DFT results

* Sr10TeSSe8 (space group Cmmm): HSE06 hybrid DFT excess enthalpy over a mechanical mixture of I4/mmm Sr5SSe4 and I4/mmm Sr5TeSe4 4.660 meV per atom